First-principles data

NaMgTeI (space group P3m1) by r²SCAN+rVV10 => abs(C_Q) for I 368 MHz, maximum iodine nuclear quadrupole resonance (NQR) frequency 110 MHz